Computed values

Within BSE on r²SCAN, ZnSb2F8 (space group C2/m) is found to have a F K-edge linear dichroism of 2.23 Mb and an energy of the first F K-edge peak below the conduction band minimum (BSE) of 1.4 eV.
Within BSE on r²SCAN, F4O2OsRb2 (space group No. 12) is found to have a F K-edge linear dichroism of 2.64 Mb and an energy of the first F K-edge peak below the conduction band minimum (BSE) of 2.1 eV.
LaHf2F11 (space group Ibam) was studied in BSE on r²SCAN, where its F K-edge linear dichroism equals 0.94 Mb and its energy of the first F K-edge peak below the conduction band minimum (BSE) equals 2.9 eV.
hexagonal yttrium sulfide fluoride was studied in BSE on r²SCAN, where its F K-edge linear dichroism equals 2.49 Mb and its energy of the first F K-edge peak below the conduction band minimum (BSE) equals 0.3 eV.
Tl3GaF6 (space group Fm-3m) was studied in BSE on r²SCAN, where its F K-edge linear dichroism equals 0.00 Mb and its energy of the first F K-edge peak below the conduction band minimum (BSE) equals 0.7 eV.